First-principles data

W(110) (clean surface), surface W atom (bonded to H and 10 W; level with the adsorbate-free surface's top heavy atom; one of 2 alike) beside reacted BuSH (split into C4H9S (on W) and H (on W)), surface coverage 0.88 nm⁻² by r2SCAN ΔSCF on r2SCAN+rVV10 geometries (remark: its lab check passed, but had no case like this; other products may be lower) => core-level W 4f7/2 binding energy (from the Fermi level, calibrated to one measured line) 31.17 eV, core-level W 4f7/2 binding-energy shift (relative to the substrate's own line) -0.22 eV, initial-state part of the W 4f7/2 shift (relative to the substrate's own line) -0.09 eV, final-state (screening) part of the W 4f7/2 shift (relative to the substrate's own line) -0.13 eV